Simulation summary

PBEsol gives VS2 in P-3m1, trigonal (wavelength: 633, thickness: 200) a minimum principal-axis plasma energy ħω_p,min of 2.65 eV, a reflectivity at 633 nm of 41 %, a −ε1/ε2 at 633 nm of 0.00, a perceptual lightness L* of 64, an a* of 7 and a colour coordinate b* of -4.
r2SCAN gives Cs6HgC48 in P6/mmm, hexagonal a minimum principal-axis plasma energy ħω_p,min of 0.87 eV, an α_sol (flat surface) of 53 %, a −ε1/ε2 at 633 nm of 1.51, a reflectivity at 633 nm of 53 %, a daylight transmittance at a film thickness of 10 nm of 94 % and an absolute reflectance anisotropy between polarizations at 633 nm of 74 points.
r2SCAN+rVV10 gives ZrRuSb in F-43m a minimum principal-axis plasma energy ħω_p,min of 4.09 eV, an α_sol (flat surface) of 58 %, a −ε1/ε2 at 633 nm of 0.00, a reflectivity at 633 nm of 29 %, a daylight transmittance at a film thickness of 10 nm of 51 % and an absolute reflectance anisotropy between polarizations at 633 nm of 0 points.
PBEsol predicts that BaPd2Al5 in Immm, orthorhombic (wavelength: 633, thickness: 10) has a minimum principal-axis plasma energy ħω_p,min of 3.90 eV, a second-highest principal plasma energy divided by the highest of 0.85, a reflectivity at 633 nm of 57 %, a −ε1/ε2 at 633 nm of 0.14, a perceptual lightness L* of 81 and an a* of -2.
r2SCAN+rVV10 predicts that PtTe in R-3m (wavelength: 633, thickness: 10) has a minimum principal-axis plasma energy ħω_p,min of 5.08 eV, a second-highest principal plasma energy divided by the highest of 1, a reflectivity at 633 nm of 60 %, a −ε1/ε2 at 633 nm of 0.16, a perceptual lightness L* of 83 and an a* of -2.
PBE predicts that NiSbTe in P3m1, trigonal (wavelength: 633, thickness: 10) has a minimum principal-axis plasma energy ħω_p,min of 4.16 eV, a reflectivity at 633 nm of 67 %, a −ε1/ε2 at 633 nm of 0.43, a perceptual lightness L* of 85, an a* of -1 and a colour coordinate b* of 6.
r2SCAN predicts that Sr3Bi4I2 in I4/mmm, tetragonal has a minimum principal-axis plasma energy ħω_p,min of 0.26 eV, an α_sol (flat surface) of 37 %, a −ε1/ε2 at 633 nm of 3.33, a reflectivity at 633 nm of 70 % and a daylight transmittance at a film thickness of 10 nm of 85 %.
r2SCAN+rVV10 predicts that NaBe2As2 in P-3m1, trigonal has a minimum principal-axis plasma energy ħω_p,min of 0.41 eV, an α_sol (flat surface) of 51 %, a −ε1/ε2 at 633 nm of 0.26, a reflectivity at 633 nm of 68 %, a daylight transmittance at a film thickness of 10 nm of 69 % and an absolute reflectance anisotropy between polarizations at 633 nm of 22 points.
r2SCAN+rVV10 gives LiHgI in Cmcm a minimum principal-axis plasma energy ħω_p,min of 0.01 eV, an α_sol (flat surface) of 67 %, a −ε1/ε2 at 633 nm of 0.00 and a reflectivity at 633 nm of 36 %.
PBEsol gives ZrBeP in P4/nmm, tetragonal (wavelength: 633, thickness: 10) a minimum principal-axis plasma energy ħω_p,min of 4.83 eV, a reflectivity at 633 nm of 57 %, a −ε1/ε2 at 633 nm of 0.00, a perceptual lightness L* of 81, an a* of -1 and a colour coordinate b* of 2.
r2SCAN+rVV10 gives Sc4NCl6 in Pbam a minimum principal-axis plasma energy ħω_p,min of 0.50 eV, an α_sol (flat surface) of 70 %, a −ε1/ε2 at 633 nm of 0.00, a reflectivity at 633 nm of 29 %, a daylight transmittance at a film thickness of 10 nm of 54 % and an absolute reflectance anisotropy between polarizations at 633 nm of 25 points.
PBEsol gives Ti3O4F2 in P4/mmm, tetragonal (wavelength: 633, thickness: 10) a minimum principal-axis plasma energy ħω_p,min of 2.42 eV, an optical transmission window width above the lowest-energy plasmon of 0.41 eV, a reflectivity at 633 nm of 54 %, a −ε1/ε2 at 633 nm of 0.31, a perceptual lightness L* of 55 and an a* of 34.